Calculated properties

crystal; case; functional; remark; result
gaseous HfF(NH3); name: amminefluorohafnium; B2GP-PLYP-D3(BJ)//ωB97X-D3(BJ); "not checked against measurements; a ground state's spin is unsure; more diffuse functions might bind the anion more"; "adiabatic EA 0.12 eV; vertical detachment energy of the anion 0.12 eV"
gaseous SnMe3F; name: fluorotrimethyltin; PBE0-D3(BJ)//ωB97X-D3(BJ); "not checked against measurements; the ion is at best metastable; a dipole-bound anion wouldn't show in this basis"; adiabatic EA -0.19 eV